Calculations on the (110) surface of Si (space group Ia-3) (7.0 Å film, hydrogen-capped) with PET-OMat-S (machine-learned potential) yield a γ (relative to bulk and molecular H2) of 0.029 J/m2.

With PET-MAD-S 1.6 (machine-learned potential), we obtain for the (10-10) surface plane of 2H-SiGe (16.9 Å film, hydrogen-capped) a γ (relative to bulk and molecular H2) of 0.270 J/m2.

Calculations on the (0001) surface of 4H-Ge (space group P63/mmc) (20.0 Å film, hydrogen-capped) with DFT-PBE yield a γ (relative to bulk and molecular H2) of 0.259 J/m2.

With WC, we obtain for the (110) surface of 3C-SiC (space group F-43m) (4.6 Å film, hydrogen-capped) (remark: doubtful: it includes the strain energy of another functional's geometry) a γ (relative to bulk and molecular H2) of -0.037 J/m2.

Calculations on the (110) surface plane of SnGe (space group F-43m) (6.6 Å film, hydrogen-capped) with DFT-PBEsol (remark: doubtful: it includes the strain energy of another functional's geometry) yield a γ (relative to bulk and molecular H2) of 0.415 J/m2.

With DFT (LDA), we obtain for the (010) surface plane of SnGeSi4 (space group Imm2) (6.0 Å film, hydrogen-capped) (remark: doubtful: it includes the strain energy of another functional's geometry) a γ (relative to bulk and molecular H2) of 0.040 J/m2.

Calculations on the (11-20) surface plane of SnSiGe2 (space group R3m) (8.2 Å film, hydrogen-capped) with DFT-PBEsol yield a γ (relative to bulk and molecular H2) of 0.234 J/m2.

With DFT-PBEsol, we obtain for the (111) surface plane of alpha-Sn (11.3 Å film, hydrogen-capped) a γ (relative to bulk and molecular H2) of 0.397 J/m2.

Calculations on the (11-20) surface plane of SnSi2Ge3 (space group P3m1) (6.1 Å film, hydrogen-capped) with DFT-PBEsol (remark: doubtful: it includes the strain energy of another functional's geometry) yield a γ (relative to bulk and molecular H2) of 0.206 J/m2.

With DFT-r2SCAN, we obtain for the (010) surface plane of SnSi3 (space group Fmm2) (9.6 Å film, hydrogen-capped) a γ (relative to bulk and molecular H2) of 0.319 J/m2.

With DFT-PBEsol, we obtain for the (010) surface plane of GeSi3 (space group Imm2) (19.2 Å film, hydrogen-capped) a γ (relative to bulk and molecular H2) of 0.241 J/m2.

With DFT-PBEsol, we obtain for the (110) surface plane of diamond (C) (3.8 Å film, hydrogen-capped) a γ (relative to bulk and molecular H2) of -0.787 J/m2.